Simulation summary

Within WC, trigonal Cs₆OTeS in P3m1 (remark: doubtful: it includes the strain energy of another functional's geometry) is found to have a mixing enthalpy with respect to P3̄m1 Cs₆OTe₂ and P3̄m1 Cs₆OS₂ of 11.70 meV per atom.